PET-OMat-S (machine-learned potential) gives Ir-site Rh in rubidium iridium oxide Rb3IrO4 (space group I4/mmm, tetragonal) (1 of 4 replaced) a substitution energy of 1.0 eV.

DFT (PBEsol) predicts that As-site Pb in palladium arsenide Pd3As (space group P1, triclinic) (1 of 8 replaced) has a substitution energy of 1.2 eV.